First-principles data

Formula; Space group; System; Theory; Remark; Hf-N bond length (most elongated bond of this type) under a tensile strain of 20% [angstrom]; Hf-N bond length (most elongated bond of this type) under a tensile strain of 22.5% [angstrom]; Hf-N bond length (most elongated bond of this type) under a tensile strain of 25% [angstrom]; Hf-N bond length (most elongated bond of this type) under a tensile strain of 27.5% [angstrom]; Hf-N bond length (most elongated bond of this type) under a tensile strain of 30% [angstrom]; Hf-N bond length (most elongated bond of this type) under a tensile strain of 32.5% [angstrom]
HfN; Fm-3m; in tension along [110], other stresses relaxed; r²SCAN; past the first instability in r2SCAN; 2.446; 2.475; 2.504; 2.533; 2.565; 2.598